Formula  Space group  Case  Theory  Remark  Result
trigonal Sn3PbI8 (tin lead iodide)  No. 164  -  PBEsol+D3(BJ)  doubtful: it includes the strain energy of another functional's geometry  enthalpy of formation -0.91 eV per atom
rhombohedral HfSrCO  No. 160  -  PBE  -  lattice parameter along the a axis 3.437 Å; c-axis length 17.88 Å; density ρ 8.008 g/cm^3; average nearest-neighbour interatomic distance 2.369 Å; shortest interatomic distance d_min 2.229 Å
Fe2InSb  P21  -  PBEsol  -  shortest interatomic distance d_min 2.519 Å
tetragonal CeLaFe2Si2 (cerium lanthanum iron silicide)  No. 99  Sr substitutional on La, 1 out of 4  LAK  doubtful: it includes the strain energy of another functional's geometry  ΔE_sub 1.09 eV
MnFePBr  Pmm2  sheet, 3 layers  rVV10  -  cleavage energy 0.55 J m-2
cubic ordered Sn0.375Si0.125Ge0.5  No. 215  -  PW91  -  density of states N(E) averaged over approximately EF ± 0.4 eV 0.065 states/eV per atom; ΔH_mix relative to SiGe (F-43m) and SnGe (F-43m) 29.67 meV atom⁻¹
trigonal ScCu2GaO4 (scandium copper gallium oxide)  No. 164  -  PBEsol  -  volume 11.7 A^3/atom
Heusler InAu2Lu  -  Pb substitutional on In, 1 out of 8  rVV10  -  density of states N(E) averaged over approximately EF ± 0.4 eV 0.365 states/eV per atom